According to hybrid DFT (HSE06), the (01-11) surface of α-quartz GeO2 (P3121) (ending in O over GeO, from the bulk band edges) has an ionization potential of 11.10 eV. According to DFT (r2SCAN), the (010) surface of Ca5As4P4 (C2/m) (ending in Ca over CaAs2) has a surface energy σ of 0.64 J/m2. At the r2SCAN+rVV10 with HSE06 band edges level, W on Nb's site in Au3NbTe4 (P-43m) (in the growth that favours it most) shows a formation energy (EF = Eg/2) of 1.60 eV. According to hybrid DFT (HSE06), Mg on Zr's site next to a vacancy of O in monoclinic ZrO2 (P21/c) (remark: shallow levels aren't counted) has a minimum stable defect charge q of -2 e. According to DFT (r2SCAN), the (0 1 0) facet of Sr-Pb compound SrPb (Cmcm) (top layer Sr, then Pb) has a shift of the outer Sr atoms toward the vacuum, relative to the slab midplane of -0.12 Å. According to DFT (r2SCAN), the (10-12) facet of BaPt2O6 (barium platinum oxide) (P-31m) (top layer O, then Pt) has a surface energy σ of 0.88 J/m2. According to r2SCAN with HSE06 band edges, a carbon atom occupying an arsenic lattice site (C_As) in ordered BeSiAs1.5P0.5 (C2) (4c lattice site at (0.25, 0.26, 0.77) in reduced coordinates) has an acceptor ionization energy (0/-1) of 0.05 eV and an E_CBM - E(0/-1) of 1.56 eV. According to r2SCAN with HSE06 band edges, a thulium atom occupying a strontium lattice site (Tm_Sr) in strontium hexafluorozirconate (Cmme) (remark: further charges may be stable) has a N_unpaired (excluding 4f, q = +1) of 0.00 and a N_unpaired (excluding 4f, q = 0) of 1.